Simulation summary

a-SiO2 with F at an areal density of 4.1 × 10¹⁴ cm⁻², etch step (*O)3SiF + CF4(g) → (*O)2SiF2 + *OCF3 (CF4 breaking the Si-O back bond), cleavage of the 1.64 Å bond of the Si initially coordinated by F at 1.56 Å and O at 1.61, 1.62 and 1.64 Å, cell area 1.45 nm² / RPBE//r²SCAN+rVV10 (remark: r2SCAN+rVV10 missed its lab check on barriers; one patch of a glass that a learned potential made; one site of one small amorphous model; the surface is metastable, as it has a lower form) / activation barrier (from the adsorbed state): 3.61 eV / transition-state energy (relative to the separated reactants): 3.84 eV / reverse barrier: 4.70 eV / overall barrier (largest rise from any state to a later one): 3.84 eV